ordered Zr0.5Ti0.5Si (P21/m, No. 11) by GGA-PBEsol → electronic DOS in a window of about ±0.2 eV centered on the Fermi energy 0.291 states/eV per atom
NbWCN (Pmma) by SCAN → electronic DOS in a window of about ±0.2 eV centered on the Fermi energy 0.202 states/eV per atom
GaInNAs (R3m, No. 160), +1% isotropic strain within the (11-20) plane by LDA → electronic DOS in a window of about ±0.2 eV centered on the Fermi energy 0.324 states/eV per atom, mean in-plane stress (negative in compression) 1.159 GPa
CrNbTa2N4 (P3m1, No. 156) by r²SCAN (remark: doubtful) → electronic DOS in a window of about ±0.2 eV centered on the Fermi energy 0.500 states/eV per atom
NbSi3C2Ge2 (P3m1, No. 156) by rVV10 → electronic DOS in a window of about ±0.2 eV centered on the Fermi energy 0.369 states/eV per atom
AgAlO2 (P4/mmm), on the lattice of AuAlO2 by vdW-DF-cx → electronic DOS in a window of about ±0.2 eV centered on the Fermi energy 0.154 states/eV per atom, average band velocity magnitude at E_F 2.552 10⁵ m/s
Ni2NCl (P-4m2) by GGA-PBEsol (remark: doubtful) → electronic DOS in a window of about ±0.2 eV centered on the Fermi energy 0.498 states/eV per atom
CuMo (P-6m2, No. 187), same cell size and shape as MoIr by GGA-PBE → electronic DOS in a window of about ±0.2 eV centered on the Fermi energy 0.859 states/eV per atom, average band velocity magnitude at E_F 4.715 10⁵ m/s